Computed values

Compound & Symmetry & Case & Functional & Remark & Net spin on all the C atoms [electrons] & Net spin on all the O atoms [electrons] & Net spin on all the Si atoms [electrons] \\
\hline
3C-SiC & F-43m & O on C's site next to a vacancy of Si, 3C polytype, charge +1, spin 3/2, about C3v symmetry & HSE & a state with opposed spins is lower; not HSE06's ground state & 2.82 & 0.02 & 0.16 \\